Task: estimate the HSE result for an O vacancy (charge +1; the missing O was bonded to 2 Ga and 1 Zn; nearest metals Ga at 1.8 Å, Ga at 1.8 Å, Zn at 2.2 Å, Ga at 3.2 Å and In at 3.4 Å) in low-density a-InGaZnO4 (ρ = 5.24 g/cm³) (remark: not checked against measurements; a learned potential made the glass).
Answer: ΔE vs. the mean of the q+1 and q−1 charge states (state q never stable if ΔE > 0) 0.92 eV

Task: estimate the r2SCAN+rVV10//rev-vdW-DF2 result for splitting of Al(CH3)Cl2* into AlCl2* + CH3* on the mixed aluminum/rhodium-terminated RhAl(110) surface (remark: this method puts whole depositions too far uphill).
Answer: ΔEr (each adsorbed species calculated separately) 0.04 eV